PBEsol predicts that bismuth replacing rhodium at the pure edge (1/2)⟨110⟩ dislocation in Rh (Fm-3m) (Burgers vector 1/2⟨110⟩, line along ⟨112⟩, glide plane (111), one defect per 9.3 Å of line) has a nearest-neighbor distance of Bi at the dislocation core of 2.65 Å, a net charge of Bi at the dislocation core from Löwdin population analysis of 0.06 e, a distance from the dislocation core center to the most stable site of 3.0 Å and a ΔV/V (Voronoi) of its most favorable site in the clean core of 6.7 %.